DFT results

Calculations on the reaction RuO4 → RuO3* + O* at a full inhibitor layer of 1-octanethiol (bound by OctSH → C8H17S* + ½ H2; 5.7 per nm²), less one molecule per cell, on bare Ru(0001) (1.57 nm² cell, gas at 10 Pa) with transition-state theory on optB88-vdW//r2SCAN+rVV10 (remark: not checked against measurements; from a constrained structure, not a true saddle; its electronic state is in doubt; the product can fall back, so it assumes a further step that takes 1 s; the reference layer relaxed to a lower form; with estimated vibrations) yield a log10 of the net rate per site in s⁻¹, ignoring competing reactions (150 °C) of 2.4, a log10 of the net rate per site in s⁻¹, ignoring competing reactions (250 °C) of 2.0 and a log10 of the net rate per site in s⁻¹, ignoring competing reactions (350 °C) of 1.8.
With optB88-vdW//r2SCAN+rVV10, we obtain for H2O adsorbed on a full inhibitor layer of octylphosphonic acid (bound by OctPO3H2 → PC8H18O3* + ½ H2; 5.4 per nm²) on clean (111) facet of Cu (1.48 nm² cell) (remark: r2SCAN+rVV10 missed its lab check on layers' densities and losses; includes a rearrangement of the surface) a molecular adsorption energy (negative if bound) of -0.11 eV.
With transition-state theory on optB88-vdW//r2SCAN+rVV10, we obtain for the reaction LaCp3 → C15H14La* + H* (by C-H scission, on the surface's metal atoms; LaCp3 = tris(cyclopentadienyl)lanthanum) at a full inhibitor layer of butanethiol (bound by BuSH → C4H9S* + ½ H2; 5.6 per nm²) on pristine TiN(100) (1.78 nm² cell, gas at 10 Pa) (remark: not checked against measurements; from a constrained structure, not a true saddle; other bonds change too; the inhibitors move aside, over an unknown barrier; the reference layer relaxed to a lower form; with estimated vibrations) a log10 of the rate constant of the reaction from the adsorbed state in s⁻¹ (250 °C) of -52.0.
Calculations on the reaction Ru(tmm)(CO)3 → RuC7H6O3* (in which the surface's O-H bond parts; Ru(tmm)(CO)3 = tricarbonyl(trimethylenemethane)ruthenium) on hydroxylated monoclinic HfO2(-111), with 2.3 terminal OH and 2.3 bridging OH per nm² (1.31 nm² cell, gas at 10 Pa) with transition-state theory on HSE06-D3(BJ)//r2SCAN+rVV10 (remark: r2SCAN+rVV10 missed its lab check on sticking probabilities; the product can fall back, so it assumes a further step that takes 1 s) yield a log10 of the net rate per site in s⁻¹, ignoring competing reactions (150 °C) of -4.6, a log10 of the net rate per site in s⁻¹, ignoring competing reactions (250 °C) of -6.6, a log10 of the net rate per site in s⁻¹, ignoring competing reactions (350 °C) of -8.0 and a log10 of the net rate per site in s⁻¹, ignoring competing reactions (450 °C) of -9.0.
With transition-state theory on rev-vdW-DF2//r2SCAN+rVV10, we obtain for the reaction MoCl5 → MoCl4* + Cl* at a full inhibitor layer of (dimethylamino)dimethyl(3,3,3-trifluoropropyl)silane (bound by SiMe2(C2H4CF3)(NMe2) → SiC7H15NF3* + ½ H2; 2.0 per nm²), less one molecule per cell, on clean (110) facet of Mo (1.54 nm² cell, gas at 10 Pa) (remark: not checked against measurements; an upper limit; with estimated vibrations) a log10 of the reaction probability per collision (400 °C) of 0.0.
With optB88-vdW//r2SCAN+rVV10, we obtain for the reaction O-H* + Ru(EtCp)(NC4H4) → O-Ru(EtCp)* + pyrrole (Ru(EtCp)(NC4H4) = (ethylcyclopentadienyl)(pyrrolyl)ruthenium) at a full inhibitor layer of (dimethylamino)trimethylsilane (bound by SiMe3(NMe2) + H* → SiC3H9* + C2H7N; 2.8 per nm²), less one molecule per cell, on amorphous SiO2 with 4.1 OH per nm² (1.45 nm² cell) (remark: not checked against measurements; one patch of a glass that a learned potential made; the slab has a lower form) a reaction energy (from the separated reactants to the adsorbed products) of -0.50 eV and a reaction energy (from the separated reactants to the separated products) of 0.79 eV.
With rev-vdW-DF2//r2SCAN+rVV10, we obtain for the reaction O-H* + AlMe2(OiPr) → O-AlMe2* + iPrOH (AlMe2(OiPr) = isopropoxodimethylaluminium) at a full inhibitor layer of (dimethylamino)trimethylsilane (bound by SiMe3(NMe2) + H* → SiC3H9* + C2H7N; 2.7 per nm²) on amorphous Al2O3 with 7.2 OH per nm² (1.11 nm² cell) (remark: not checked against measurements; one patch of a glass that a learned potential made; the slab has a lower form; the top may be a constrained point on the way into the layer) a transition-state energy (relative to the separated reactants) of 0.00 eV and an activation barrier (from the adsorbed state) of 1.03 eV.
With r2SCAN+rVV10, we obtain for the reaction [C4H9S]* + ZrCl4 → Cl* + [C4H9S]ZrCl3* at a full inhibitor layer of butanethiol (bound by BuSH → C4H9S* + ½ H2; 6.1 per nm²), less one molecule per cell, on bare W(110) (1.48 nm² cell) (remark: not checked against measurements; the reference layer relaxed to a lower form) a reaction energy (from the separated reactants to the adsorbed products) of -1.55 eV and a reaction energy (from the separated reactants to the separated products) of 1.65 eV.
With r2SCAN+rVV10, we obtain for the reaction MoOCl4 → MoOCl3* + Cl* (opening one of the surface's Si-Ge bonds) on Si0.5Ge0.5(100) with OH on each dimer's Si and H on its Ge, on alternate sides of the row (1.22 nm² cell) (remark: not checked against measurements; one random arrangement of the alloy) a reaction energy (from the separated reactants to the adsorbed products) of -1.57 eV.
With rev-vdW-DF2//r2SCAN+rVV10, we obtain for the reaction Ru(EtCp)2 → C14H17Ru* + H* (by C-H scission, and then H2O leaves to the gas; Ru(EtCp)2 = bis(ethylcyclopentadienyl)ruthenium) at a full inhibitor layer of (dimethylamino)trimethylsilane (bound by SiMe3(NMe2) + H* → SiC3H9* + C2H7N; 2.8 per nm²), less one molecule per cell, on wurtzite CoO(0001) with 5.7 bridging OH per nm² (a model of cobalt's native oxide) (1.40 nm² cell) (remark: not checked against measurements; this method nearly closes the oxide's gap) a transition-state energy (relative to the separated reactants) of 0.05 eV, an activation barrier (from the adsorbed state) of 0.88 eV, a shift of the transition-state energy by the inhibitor (inhibited less uninhibited surface, each at its best site) of -0.16 eV, a reaction energy (from the separated reactants to the adsorbed products) of -0.12 eV and a reaction energy (from the separated reactants to the separated products) of 0.36 eV.